Mg4ZnSn3 (space group P4/mmm), (110) surface, 4.5 Å film
functional: r2SCAN
remark: doubtful
density of states within about 0.2 eV of the Fermi level: 0.431 states/eV per atom

ScZrRh2 (space group Fm-3m), (110) surface, 6.8 Å film
functional: r2SCAN
density of states within about 0.2 eV of the Fermi level: 0.728 states/eV per atom